DFT results

PBEsol predicts that rhombohedral cesium germanium iodide (biaxial ε∥ = -1%, (11-20) plane) has a lowest zone-centre optic mode frequency (negative when imaginary) of 25.68 cm-1. LDA predicts that B20 cobalt monogermanide in P2_13 (4 GPa) has a lowest zone-centre optic mode frequency (negative when imaginary) of 150.4 cm-1. LDA gives anti-CdCl2-type cesium oxide (biaxial ε∥ = -1.2%, (0001) plane) a lowest zone-centre optic mode frequency (negative when imaginary) of 54.59 cm-1. GFN1-xTB (tight binding) predicts that Al4PAs3 in Amm2 (under +1.8% shear between [001] and [010]) has a lowest zone-centre optic mode frequency (negative when imaginary) of 47.15 cm-1. PBE predicts that Cd2SSe in P3m1 has a lowest zone-centre optic mode frequency (negative when imaginary) of 38.29 cm-1. PBE predicts that Zn2Cl3Br in P-6m2 has a lowest zone-centre optic mode frequency (negative when imaginary) of -25.77 cm-1. rev-vdW-DF2 predicts that zinc silicon nitride (ZnSiN2) in P-6m2 has a lowest zone-centre optic mode frequency (negative when imaginary) of -328.4 cm-1. PBEsol predicts that Al3Ga3As5Sb in P3m1 has a lowest zone-centre optic mode frequency (negative when imaginary) of 36.35 cm-1. PBE gives ZrCdNSb in P3m1 a lowest zone-centre optic mode frequency (negative when imaginary) of 59.67 cm-1. r²SCAN predicts that AlB2-type ZrB2 in P6/mmm has a lowest zone-centre optic mode frequency (negative when imaginary) of 453.9 cm-1. PET-OMat-S (machine-learned potential) predicts that TaCu in P-6m2 has a lowest zone-centre optic mode frequency (negative when imaginary) of 111.0 cm-1. PBE+D3 gives BiCa4As in I4mm a lowest zone-centre optic mode frequency (negative when imaginary) of 67.95 cm-1. GFN1-xTB (tight binding) predicts that GeSi7 in P-43m (uniaxial strain ε = +2% along [111]) has a lowest zone-centre optic mode frequency (negative when imaginary) of 101.6 cm-1. SevenNet-0+D3(BJ) (machine-learned potential) predicts that AlGaSb2 in P-4m2 has a lowest zone-centre optic mode frequency (negative when imaginary) of 68.46 cm-1. PBE gives rock-salt ScN in Fm-3m (-1% biaxial strain in the (001) plane) a lowest zone-centre optic mode frequency (negative when imaginary) of 259.5 cm-1. r²SCAN predicts that Al2CoRh in P4/mmm has a lowest zone-centre optic mode frequency (negative when imaginary) of 177.2 cm-1. LDA predicts that PbZnSeTe in Pmm2 has a lowest zone-centre optic mode frequency (negative when imaginary) of -77.39 cm-1. r²SCAN gives wurtzite aluminum nitride in P6_3mc (+3% biaxial strain in (0001), no Poisson relaxation) a lowest zone-centre optic mode frequency (negative when imaginary) of 254.5 cm-1 and a one-third of the trace of the high-frequency dielectric tensor of 4.306. Experimentally, unstrained AlN (P63mc) has an electronic permittivity of 4.6. rev-vdW-DF2 predicts that hexagonal boron nitride (biaxial ε∥ = -1.5%, (0001) plane) has a lowest zone-centre optic mode frequency (negative when imaginary) of 34.80 cm-1. PBEsol predicts that Sn2CSi in P21/m has a lowest zone-centre optic mode frequency (negative when imaginary) of 53.88 cm-1. r²SCAN gives Al2InScN4 in P3m1 a lowest zone-centre optic mode frequency (negative when imaginary) of 77.15 cm-1, a one-third of the trace of the high-frequency dielectric tensor of 5.428 and a static refractive index n(0) averaged over directions of 2.330. MACE-MPA-0+D3(BJ) (machine-learned potential) gives a sheet of Bi2Se2Te (-2% biaxial strain in its plane) a lowest zone-centre optic mode frequency (negative when imaginary) of 40.81 cm-1. MACE-MPA-0 (machine-learned potential) gives B2 nickel monoaluminide (uniaxial strain ε = +1.2% along [001]) a lowest zone-centre optic mode frequency (negative when imaginary) of 272.9 cm-1. MACE-MPA-0 (machine-learned potential) predicts that PtCo3GeS2 in R-3m has a lowest zone-centre optic mode frequency (negative when imaginary) of -91.28 cm-1. MACE-MPA-0 (machine-learned potential) gives Li2Zn2AlSb in R3m a lowest zone-centre optic mode frequency (negative when imaginary) of -36.60 cm-1. MACE-MPA-0 (machine-learned potential) predicts that NiScLaO4 in I4mm has a lowest zone-centre optic mode frequency (negative when imaginary) of -176.6 cm-1. PET-OMAD-S (machine-learned potential) gives WTa3S8 in Cmmm a lowest zone-centre optic mode frequency (negative when imaginary) of -65.06 cm-1. r²SCAN predicts that LiKTe2 in P6_3/mmc has a lowest zone-centre optic mode frequency (negative when imaginary) of -40.65 cm-1. PBEsol predicts that Sr2NaSiI in P4mm (uniaxial strain ε = +2% along [001]) has a lowest zone-centre optic mode frequency (negative when imaginary) of 43.41 cm-1. rVV10 gives Zr2SeTe3 in P3m1 a lowest zone-centre optic mode frequency (negative when imaginary) of 10.46 cm-1. PET-OMat-S (machine-learned potential) predicts that silver selenide (Ag2Se) in I4/mmm (+1% biaxial strain in (001), no Poisson relaxation) has a lowest zone-centre optic mode frequency (negative when imaginary) of 13.64 cm-1. PET-OMat-S (machine-learned potential) gives MoAlN2 in P6_3/mmc a lowest zone-centre optic mode frequency (negative when imaginary) of 10.23 cm-1.